First-principles data

Calculations on the reaction O-[C6H15Si]* + MoCl5 → O-MoCl4* + [C6H15Si]Cl at a full inhibitor layer of (tert-butyl)(dimethylamino)dimethylsilane (bound by SiMe2(tBu)(NMe2) + H* → SiC6H15* + C2H7N; 2.1 per nm²) on a-SiO2 (4.1 OH/nm²) (at a gas pressure of 10 Pa, in a 1.45 nm² simulation cell) with transition-state theory on HSE06-D3(BJ)//r2SCAN+rVV10 (remark: not checked against measurements; a higher saddle may lie on the way; one patch of a glass that a learned potential made; the slab has a lower form; with estimated vibrations) yield a log10(r_net / s⁻¹) per site at 250 °C, competing reactions neglected of -24.9, a log10(r_net / s⁻¹) per site at 400 °C, competing reactions neglected of -19.7 and a log10(r_net / s⁻¹) per site at 550 °C, competing reactions neglected of -16.3.
With transition-state theory on rev-vdW-DF2//r2SCAN+rVV10, we obtain for the reaction HfCpCl3 → C5H4Cl3Hf* + H* (by C-H scission; HfCpCl3 = trichloro(cyclopentadienyl)hafnium) at a full inhibitor layer of bis(dimethylamino)dimethylsilane (bound by SiMe2(NMe2)2 → SiC6H17N2* + ½ H2; 1.9 per nm²) on clean Ru(0001) (at a gas pressure of 10 Pa, in a 1.57 nm² simulation cell) (remark: not checked against measurements; assumes that the H is carried off; the inhibitors move aside, over an unknown barrier; with estimated vibrations) a log10(r_net / s⁻¹) per site at 150 °C, competing reactions neglected of -10.7, a log10(r_net / s⁻¹) per site at 250 °C, competing reactions neglected of -9.0 and a log10(r_net / s⁻¹) per site at 350 °C, competing reactions neglected of -7.9.
Calculations on the reaction Mo(NMe2)4 → Mo(NMe2)3* + NMe2* (Mo(NMe2)4 = tetrakis(dimethylamido)molybdenum) at a full inhibitor layer of aniline (bound by aniline → C6H6N* + ½ H2; 2.0 per nm²) on clean W(110) (at a gas pressure of 10 Pa, in a 1.48 nm² simulation cell) with transition-state theory on r2SCAN+rVV10 (remark: not checked against measurements; a product has no bond to the surface, and might desorb; its electronic state is in doubt; the product can fall back, so it assumes a further step that takes 1 s; with estimated vibrations) yield a log10(r_net / s⁻¹) per site at 150 °C, competing reactions neglected of -17.9, a log10(r_net / s⁻¹) per site at 250 °C, competing reactions neglected of -17.8 and a log10(r_net / s⁻¹) per site at 350 °C, competing reactions neglected of -17.8.
With transition-state theory on rev-vdW-DF2//r2SCAN+rVV10, we obtain for the reaction O-H* + HfCpCl3 → O-HfCl3* + CpH (HfCpCl3 = trichloro(cyclopentadienyl)hafnium) on amorphous WO3 with 4.1 × 10¹⁴ OH/cm² (model of W native oxide) (at a gas pressure of 10 Pa, in a 1.46 nm² simulation cell) (remark: this method missed its lab check on sticking probabilities; one patch of a glass that a learned potential made; with estimated vibrations) a log10(r_net / s⁻¹) per site at 150 °C, competing reactions neglected of 0.0, a log10(r_net / s⁻¹) per site at 250 °C, competing reactions neglected of -0.5, a log10(r_net / s⁻¹) per site at 350 °C, competing reactions neglected of -0.8 and a log10(r_net / s⁻¹) per site at 450 °C, competing reactions neglected of -0.9.